Computed values

Formula; Space group; Case; Method; Remark; Result; experimental value
Ni2HgSi; P4/mmm; (110) surface, 4.0 Å film; SevenNet-l3i5 (machine-learned potential); -; surface energy per unit area 0.79 J/m2; -
Ge1 Si1 W1(001); C2/m, #12; 12.2-Å-thick slab; PET-MAD-S 1.6 (machine-learned potential); -; surface energy per unit area 1.35 J/m2; -
Al1 As5 Ga3 In2 P1; P1, #1; -; DFT-PBE; -; "density ρ 4.826 g/cm3; avg. NN distance r_NN 2.486 Å; a-axis lattice constant 5.849 Å; unit cell dimension b 5.863 Å; length of lattice vector c 9.217 Å; average distance from As to its 4 nearest neighbors 2.548 Å"; -
GeSb2Te4; R3m; -; DFT (LDA); -; E_form -0.10 eV atom⁻¹; GeSb2Te4 (layered tetradymite-like, R-3m): formation enthalpy -79.14 kJ/mol (298 K, silver-saturated, extrapolated from 455-505 K, EMF of galvanic cells)
Cd2HgSeTe2; P3m1; (11-20) surface, 4.5 Å film; DFT-PBEsol; -; E_vac − E_CBM 3.75 eV; -
C3 Si5; P-43m, #215; -; PET-OMat-S (machine-learned potential); -; "isotropic aggregate V_S 6.532 km/s; Θ_D (elastic) 919.2 K"; -
Al1 As1 B3 N2 P1; Cm, #8; -; DFT (r2SCAN); -; "average distance from P to its 3 nearest neighbors 1.841 Å; average distance from As to its 3 nearest neighbors 1.941 Å"; -
In2 S1 Te2; -; 2D form; DFT-PBE; -; mean density of states in a window of roughly ±0.4 eV centred on E_F 0.345 states/eV per atom; -
Ge2Si; F222; neutral Ge vacancy (next to 4 Si), under -1% of biaxial strain in the (110) plane ({100} on the underlying cubic axes), 30-atom cell, Si-rich; BLYP; doubtful: it includes the strain energy of another functional's geometry; defect formation enthalpy ΔH_f 2.49 eV; -
In1 Te1; P63/mmc, #194; P replacing Te, 1 of 16 replaced; r2SCAN+D3(BJ); -; "a-axis lattice constant 4.308 Å; length of lattice vector c 17.64 Å; ⟨d_NN⟩ (dopant site, 3-fold coordination) 2.537 Å; relative change in volume per atom -2.386 %"; -
Heusler VMn2Al; -; Zn replacing Al, 1 of 8 replaced; DFT-PBEsol; doubtful; "a-axis lattice constant 5.743 Å; ⟨d_NN⟩ (dopant site, 8-fold coordination) 2.492 Å; relative change in volume per atom 0.054 %"; -
TiTaNbC3; P3m1; Mo substituting for Ta, 1 in 4; DFT-PBEsol; doubtful: it includes the strain energy of another functional's geometry; substitutional energy 1.46 eV; -
Mn1 O3 Se1(100); Pnma, #62; 9.0-Å-thick slab; DFT (r2SCAN); not the ground state; "avg. NN distance r_NN 1.806 Å; slab thickness between the outermost nuclei 8.002 Å; minimum interatomic distance 1.714 Å"; -
α-Co; P63/mmc, #194; substitutional Mn, 1 of 36 replaced; WC; doubtful; net spin magnetisation per cell 56.1 μ_B; -
S2 W1; -; 2D form; DFT-PBEsol; -; "a-axis lattice constant 3.146 Å; avg. NN distance r_NN 2.399 Å; z_max − z_min of the atomic positions 3.135 Å; average distance from W to its 6 nearest neighbors 2.399 Å"; -
Mo2 Nb1; P-3m1, #164; Sn replacing Nb, 1 of 9 replaced; DFT-PBEsol; -; mean density of states in a window of roughly ±0.4 eV centred on E_F 0.874 states/eV per atom; -
As1 In3 P1 Sb1(100); Imm2, #44; 4.4-Å-thick slab; vdW-DF-cx; -; ionization potential 4.71 eV; -
alpha-PbO2-type SnO2(100); -; 4.8-Å-thick slab; PW91; -; E_vac − E_CBM 6.49 eV; SnO2 (P42/mnm): electron affinity 4.8 eV
D019 MoCo3(10-10); P63/mmc, #194; 4.4-Å-thick slab; r2SCAN+rVV10; doubtful; magnetization M 0.74 μB/atom; -
SnSi2N4; P21/m; B substituting for Si (site 2 of 2), 1 in 8; SCAN; -; "net spin magnetisation per cell 0.998 μ_B; highest spin moment of any atom 0.281 μ_B"; -
ordered Sn2SbBr0.25Cl0.75; R-3m, #166; -; DFT-PBE; -; E_form -0.30 eV atom⁻¹; -
ordered W0.5Mo0.5STe; P3m1, #156; In replacing W, 1 of 4 replaced; MACE-MPA-0 (machine-learned potential); doubtful: it includes the strain energy of another functional's geometry; substitutional energy 2.40 eV; -
Mo2Te3S; Cm; -; r2SCAN+rVV10; -; average interlayer distance d 7.007 Å; -
ordered Ta0.6Nb0.4C; C2/m, #12; -; DFT-PBE; -; mean density of states in a window of roughly ±0.4 eV centred on E_F 0.326 states/eV per atom; -